According to TM, Cu3 Ta1 in P4/mmm, No. 123 has a density of states within about 0.4 eV of the Fermi level of 1.327 states/eV per atom.
According to HSE06, As2 Cu1 Se2 Tl3 in P4̄m2, No. 115 (on the lattice of CuIn3As2Se2) has a calculated band gap of 0.00 eV.
According to HSE06, Au7Sn in Fm-3m has a lowest optical phonon at the zone centre (negative if imaginary) of 35.01 cm⁻¹.
At the r2SCAN level, V3Zn6AlGa2 in C2/m shows a density of states within about 0.4 eV of the Fermi level of 0.328 states/eV per atom, a highest zone-centre vibration of the computed cell of 355.4 cm⁻¹ and an energy of mixing from VZn2Ga and VZn2Al in the P4/mmm structure of 0.820 meV/atom.
At the PBEsol level, Ga2PN in Pmc21 shows a mean lattice thermal conductivity at 300 K of 57.56 W/(m K) and a mean lattice thermal conductivity at 300 K with a single isotope of each element of 59.47 W/(m K).
At the mBEEF level, AuAg4 in I4/m (at 5 GPa) shows a density of states within about 0.2 eV of the Fermi level of 0.248 states/eV per atom.
According to r²SCAN+SOC, Ge2 Si2 Ta1 W1 in Amm2, No. 38 has a density of states within about 0.2 eV of the Fermi level of 0.236 states/eV per atom.
At the HSE06 level, Al1 Nb1 O4 in I4₁md, No. 109 (+1.5% shear strain between [001] and [100]) (remark: without LO-TO splitting) shows a highest zone-center phonon of 881 cm⁻¹.
According to r2SCAN, NiRu in Pm-3m (on the lattice of NiMn) (remark: without LO-TO splitting) has a highest zone-center phonon of 211 cm⁻¹.
According to PBEsol, Al1 Hf1 Se1 in P4/nmm, No. 129 has a formation energy of -0.80 eV per atom.
At the r2SCAN level, Au2 Ga1 In1 O4 in Pmma, No. 51 shows a density of 9.992 g/cm³, a mean distance to the nearest neighbour of 2.039 Å, a lattice constant a of 12.32 Å, a lattice constant b of 3.154 Å, a lattice constant c of 5.495 Å and a mean distance from the Au site to its 2 nearest neighbours of 2.068 Å.
At the HISS level, Mg3 S2 Te4 Zn3 in P1, No. 1 shows a volume of 27.3 Å³ per atom.